| formula | space group | case | theory | remark | result |
|---|---|---|---|---|---|
| SiO2 with an amorphous structure | - | one Ne atom, passing through a ring of 9 Si and 9 O at one periodic cell's bottleneck, centred 2.22 Å from the nearest atom of the undisturbed structure, closest contact 2.41 Å between Ne of the gas and O of the glass | r2SCAN on r2SCAN+rVV10 geometries | not checked against measurements; a learned potential made the glass | ETS − E_gas for permeation (TS: highest point of the easiest path through the glass, gas: free-gas reference state) 0.40 eV; energy barrier for diffusion along the easiest path through the glass (highest point minus lowest-energy site) 0.44 eV |
| clean molybdenum (110) surface | - | reaction C4H10N* → C4H9N + H* at a full inhibitor layer of butylamine (bound by BuNH2 → C4H10N* + ½ H2; 5.9 per nm²), in-plane cell area 1.54 nm² | RPBE//r2SCAN+rVV10 | r2SCAN+rVV10 missed its lab check on layers' densities and losses; a lower path may exist | energy barrier 1.12 eV |
| RuAl | Pm-3m | Cr on Al's site at the top of the slip by [001] on (110) | PBEsol on r2SCAN geometries | not checked against measurements; the reference site may not be converged; the guest's magnetic state differs between sites; this method finds another magnetic state; the straight path's top, though a path that relaxes sideways is lower | ΔE_seg (site adjacent to the fault plane, nearest position, negative = segregation favored) 0.173 eV; minimum segregation energy among sites near the fault, negative if attractive -0.004 eV |
| a free-standing (101) film of 8 cation layers cut from polar orthorhombic (Pca21) HfO2 | - | polar axis c, at +3% biaxial strain, with 1 × (OH⁻ added on the positive face and H⁺ added on the negative face) per 39 Å² cell | r2SCAN+rVV10 | the same calculation in HSE06 missed its lab check; sensitive to the arrangement of H; the k-mesh can miss a band edge | depth of the bulk valence band maximum below the vacuum level of the positive polar face 7.62 eV; ionisation energy I from bulk Ev at the surface with negative bound charge 5.86 eV |
| gaseous Si(NMe2)3(NEtMe) | - | name: tris(dimethylamino)(ethylmethylamino)silane | ωB97M-V//ωB97X-D3(BJ) | not checked against measurements | ionisation energy (vertical) 7.76 eV; adiabatic IE 7.26 eV |
| mixed H/F-terminated Si(111), made from the one-H-per-top-Si-atom surface by replacing 5.2 H per nm² with F | - | removal of one surface atom as SiF(g), 1.15 nm² slab cell | rev-vdW-DF2//r2SCAN+rVV10 | not checked against measurements; an upper bound | removal energy at the easiest site found, with any ligands taken from the surface 5.55 eV |
| ZnEt2 adsorbed on bare rutile TiO2(110) | - | adsorbed without dissociation, 0.87/nm² | HSE06-D3//r2SCAN+rVV10 | not checked against measurements; depends on the slab's thickness; at best metastable, as a reacted form is lower in r2SCAN+rVV10 | energy of adsorption, negative when adsorption is favorable -1.13 eV |
| β-Si3N4(10-10) with 4.5 NH2 and 4.5 NH per nm² | - | etch step (*N)3Si(NH2) + HF(g) + HF(g) → (*N)2SiF(NH2) + *NH + HF(g) (HF breaking the Si-N back bond, with a second HF as the proton's relay), 1.32 nm² cell | rev-vdW-DF2//r2SCAN+rVV10 | r2SCAN+rVV10 missed its lab check on barriers; a higher saddle may lie on the way; a lower adsorbed state, with the proton already passed, may exist; a lower path may exist; a proton is already shared or passed in the adsorbed state; the saddle covers only a later part of the step | activation energy Ea with respect to the adsorbed reactant state 1.96 eV |
| substitutional Sn on the Mo site next to S vacancy in freestanding 2H-MoS2 monolayer | - | - | dielectric-dependent range-separated hybrid r2SCAN | - | maximum stable charge state 1 e; lowest stable charge state -2 e |
| gaseous H2S⁺ | - | doublet, cation of: hydrogen sulfide | ωB97X-D3(BJ) | - | ZPVE 0.402 eV |
| low-density a-InGaZnO4 (ρ = 5.24 g/cm³) | - | O atom (neighbours Ga at 1.86 Å (which has 4 O), In at 2.20 Å (5 O), In at 2.32 Å (5 O), In at 2.43 Å (5 O); 2.75 Å from the defect) at an O vacancy holding one H (charge +1; as H on metal; the missing O was bonded to 1 In, 1 Ga and 1 Zn; nearest metals Zn at 1.8 Å, In at 2.0 Å, Ga at 2.8 Å, Zn at 3.0 Å and Zn at 3.3 Å) | HSE06 ΔSCF on r2SCAN geometries | not checked against measurements; a learned potential made the glass; the structure isn't a minimum in HSE06; without the cell's charged background, about 0.2 eV higher per unit of positive charge | O 1s binding energy relative to the average for oxygen in the defect-free film 0.19 eV |
| the reaction RuHCl3* → RuCl3* + H* on Ru(0001) | - | - | harmonic transition-state theory on r2SCAN+rVV10//rev-vdW-DF2 | the same calculation in rev-vdW-DF2 missed its lab check on barriers | log10 of the forward rate constant in s⁻¹ at 200 °C 8.5; log10 of the forward rate constant in s⁻¹ at 300 °C 9.5; log10 of the forward rate constant in s⁻¹ at 400 °C 10.2; log10 of the reverse rate constant in s⁻¹ at 300 °C, per site at unit coverages 11.1 |